Simulation summary

r2SCAN on HSE06 geometries run on antiferrodistortive strontium titanate, point defect V_Ti, q = -3, S = 1/2, approximately C1 symmetry (remark: this charge is never the stable one; some of the distortion may be the host's own) finished: net unpaired spin on all oxygen atoms combined = 1.05 electrons, net unpaired spin on all strontium atoms combined = -0.01 electrons, net unpaired spin on all titanium atoms combined = -0.04 electrons
binary-encounter-Bethe (BEB) theory on Hartree-Fock orbitals with an ωB97M-V threshold run on gaseous HfCl4(NH3), name: amminetetrachlorohafnium (remark: not checked against measurements; Hartree-Fock's electronic state may differ from DFT's) finished: Maxwellian electron-impact ionization rate coefficient at T_e = 2 eV = 2.8e-16 m³/s, Maxwellian electron-impact ionization rate coefficient at T_e = 3 eV = 3e-15 m³/s, Maxwellian electron-impact ionization rate coefficient at T_e = 5 eV = 2.2e-14 m³/s, Maxwellian electron-impact ionization rate coefficient at T_e = 10 eV = 1.3e-13 m³/s
DFT-r2SCAN run on zinc selenide (F-43m, no. 216), CTB on (111), twinned by rotation, polarity preserved (remark: not checked against measurements) finished: fault energy per unit area = 9.2 mJ/m², unrelaxed fault energy = 9.5 mJ/m²
rev-vdW-DF2//r2SCAN+rVV10 run on HCOOH on the hydroxylated (111) surface of cubic bixbyite Y2O3, 3.1 bridging OH nm⁻², molecular adsorption, coverage 0.52 nm⁻² (remark: not checked against measurements; at best metastable, as a reacted form is lower in r2SCAN+rVV10) finished: adsorption energy, defined as E(adsorbate/surface) − E(surface) − E(free adsorbate) = -1.27 eV